DFT results

| Formula | Case | Functional | Remark | Shortest bond from adsorbate P to surface Au [Å] | Largest change in P-H bond length on adsorption [Å] |
|---|---|---|---|---|---|
| PH$_3$ adsorbate on the clean (111) surface of gold | undissociated, 0.86 molecules/nm² | r2SCAN+rVV10 | the real surface's reconstruction is left out | 2.35 | -0.011 |